First-principles data

Task: estimate the r2SCAN+rVV10 result for the etch step (*Cl)2(*O)2(*OH)3YCl → the surface without it + YCl3(g) (YCl3 leaving; once the site has reacted with 3 HCl) on Y₂O₃(111) (bixbyite, Ia-3, clean surface) (1.94 nm² slab model) (remark: not checked against measurements; it's only for a move to another site).
Answer: reaction energy (to the adsorbed products, before desorption) 1.70 eV

Task: estimate the optB88-vdW//rev-vdW-DF2 result for the reaction AlH(dmap)* → Al(dmap)* + H* on Al-terminated Ni2Al3(10-11) (dmap: 1-dimethylamino-2-propoxide) (remark: this method puts whole depositions too far uphill).
Answer: reaction energy (each species adsorbed separately) -0.02 eV